DFT results

* CaPbF6 (calcium hexafluoroplumbate) in Fm-3m, #225: HSE06 calculated smallest direct gap 5.975 eV
* ordered In0.4Ga0.6As in I-4m2, #119, on the lattice of In2Ga3Sb5: r2SCAN lowest optical phonon at the zone centre (negative if imaginary) 46.09 cm⁻¹
* Zn4SSe2Te in P-4m2, #115: PBEsol+U+SOC volume 23 Å³ per atom
* CsLaSTe in R3m, #160: HSE06 calculated smallest direct gap 2.834 eV
* kesterite CZGSe: SevenNet-l3i5 (machine-learned potential) lowest optical phonon at the zone centre (negative if imaginary) 55.87 cm⁻¹
* Pt2Co3 in R-3m, #166: PBEsol+SOC density of states within about 0.2 eV of the Fermi level 1.015 states/eV per atom, largest spin moment on one atom 1.827 μB, largest orbital moment on one atom, in size 0.091 μB
* CsCuSe in Cmcm, +1.2% uniaxial strain along [100]: MACE-MPA-0+D3(BJ) (machine-learned potential) (remark: without LO-TO splitting) highest zone-center phonon 324 cm⁻¹
* Mg2ZnCdTe4 in Pm, #6: r2SCAN+SOC hole mass (harmonic mean over directions) 0.338 m_e, energy of mixing from MgCdTe2 and MgZnTe2 in the Pmn21 structure 3.586 meV/atom
* ZrRuAg2 in I4/mmm, #139: BEEF-vdW calculated band gap 0.0 eV
* SiGe2P3 in P-1, #2: HSE06+D3(BJ) formation energy 0.0 eV per atom
* InAl3N4 in P3m1, +3% uniaxial strain along [0001]: r2SCANh calculated smallest direct gap 2.177 eV
* LiCaTeI in R3m, #160: PBEsol lowest optical phonon at the zone centre (negative if imaginary) 24.45 cm⁻¹, mean electronic relative permittivity 3.795, long-wavelength refractive index (mean over directions) 1.948, birefringence (extraordinary less ordinary index) -0.035
* Hf3BN2 in Immm: r2SCAN lattice constant a 3.273 Å, lattice constant b 4.606 Å, lattice constant c 9.823 Å, density 12.88 g/cm³, mean distance to the nearest neighbour 2.303 Å, shortest distance from B to its first shell of neighbours 2.303 Å
* WRu2Ge in P4/mmm, #123: HSE06 elastic constant C13 224.9 GPa, elastic constant C33 447.9 GPa, elastic constant C44 100.4 GPa, Poisson's ratio (Hill average) 0.319, longitudinal speed of sound in a polycrystal 5.839 km/s, transverse speed of sound in a polycrystal 3.008 km/s
* Y3Au2In in P4/mmm, #123, +2% biaxial strain in the (100) plane, other dimensions held: r2SCAN mean distance to the nearest neighbour 3.156 Å, shortest distance from Au to its first shell of neighbours 3.106 Å, longest distance from Au to its first shell of neighbours 3.179 Å
* MgHgZn2Se4 in P-4m2, #115: PBEsol+D3(BJ) calculated band gap 0.8 eV
* SrMgCuSi2 in I-4m2, #119: PET-OMat-S (machine-learned potential) shear modulus (Hill average) 45.92 GPa, Young's modulus (Hill average) 111.1 GPa, elastic constant C11 114.4 GPa, elastic constant C12 34.00 GPa, elastic constant C13 36.93 GPa, elastic constant C33 132.0 GPa
* Ba3Ga2O6 in I4/mmm: r2SCAN electron effective mass 0.39 electron masses
* CdAt2 in R-3m, #166, at 1.5 GPa: HSE06+D3 lowest optical phonon at the zone centre (negative if imaginary) 40.87 cm⁻¹
* IrCu2 in P-3m1: vdW-DF-C09 lowest optical phonon at the zone centre (negative if imaginary) 89.78 cm⁻¹
* BaAuO2 in C2/m, #12: r2SCAN+D3(BJ)-ATM calculated smallest direct gap 1.807 eV
* SrHfCu4Al2 in P-6m2, #187, on the lattice of CaHfCu4Al2: r2SCAN density of states within about 0.2 eV of the Fermi level 0.454 states/eV per atom
* LaNi2Ga2 in I4/mmm, #139, on the lattice of LaAg2Ga2: HSE06 density of states within about 0.2 eV of the Fermi level 0.597 states/eV per atom
* MoNbRuCu in P2/m: r2SCAN+rVV10 volume 15 Å³ per atom
* Ba2Bi2O2Te3 in C2/m, #12: HSE06 highest zone-centre vibration of the computed cell 520.7 cm⁻¹
* Ga3Al3P4As2 in P3m1: HSE06 (remark: doubtful: it includes the strain energy of another functional's geometry) formation energy -0.6 eV per atom
* Sn2Ge3C in P3m1, #156, +2.4% biaxial strain in the (10-10) plane: HISS volume 23 Å³ per atom
* YSc3C2 in R-3m, #166: HSE12s elastic constant C33 141.4 GPa, elastic constant C44 29.97 GPa, highest zone-centre vibration of the computed cell 585.9 cm⁻¹, energy of mixing from Y2C and Sc2C in the R-3m structure 24.70 meV/atom, Poisson's ratio (Hill average) 0.242, longitudinal speed of sound in a polycrystal 6.560 km/s
* Li2RaGeSe4 in I-42m, #121: HSE06 lattice constant a 7.036 Å, lattice constant c 8.664 Å, density 4.866 g/cm³, mean distance to the nearest neighbour 2.563 Å, shortest distance from Ra to its first shell of neighbours 3.366 Å, longest distance from Ra to its first shell of neighbours 3.509 Å
* zinc-blende cadmium selenide in F-43m, #216, -3% uniaxial strain along [110]: GLLB-SC calculated band gap 1.2 eV; vs lab value: unstrained CdSe (zincblende, F-43m): band gap = 1.7 eV (300 K)
* ordered In0.2Al0.8N in I-4m2, #119: MACE-MPA-0 (machine-learned potential) elastic constant C44 129.0 GPa, Poisson's ratio (Hill average) 0.283, Vickers hardness (empirical estimate) 14.40 GPa, longitudinal speed of sound in a polycrystal 8.655 km/s, transverse speed of sound in a polycrystal 4.761 km/s, elastic Debye temperature 698.8 K
* Na3Sr2CaAsSb2 in Amm2, #38: HSE06 volume 29 Å³ per atom